Calculated properties

crystal	symmetry	system	functional	WF [eV]
SnAg5Sc6	-	(001) surface slab, around 7 Å thick, {110} surface in the parent cubic setting, substitutional Cd on the outermost Ag sites	HSEsol	4.12
Zn2Ga2Al3	C2/m	(100) surface, 5.7 Å film	HSE03	4.36
CuScY	-	(110) surface slab, thickness t ≈ 12 Å (ordered-cell indices), Ag substitution at the outermost Cu sites	r2SCAN meta-GGA	3.25
YSc4Pd5	P4/mmm	(110) surface, 4.7 Å film	HISS	3.22
Sc5S6(010) surface	C2/m	16.3 Å thick film	vdW-DF3-opt2	3.71
Al6Cu3Sr2(10-10) surface	P-62m	20.1 Å thick film	v2-sregTM	3.04
Ni3Ti3Ge2Si(10-10) surface	P-62m	16.0 Å thick film	DFT-LDA	3.74
W2Nb(10-10) surface	P-3m1	7.8 Å thick film	HSE06 hybrid DFT	3.90
NbV4W5	P4/mmm	(110) surface, 8.7 Å film	vdW-DF2	4.95
Pd5Se4(001) surface	P2_1/c	10.8 Å thick film	DFT (PBEsol)	5.17
TaHf2Mg3N6(100) surface	C2/m	6.6 Å thick film	HSE06 hybrid DFT	1.92
ordered W0.75Mo0.25C	-	(100) surface slab, ~7 Å slab cut parallel to {11-20} of the hexagonal parent structure, with Nb occupying the outermost Mo sites	HSE06 hybrid DFT	4.35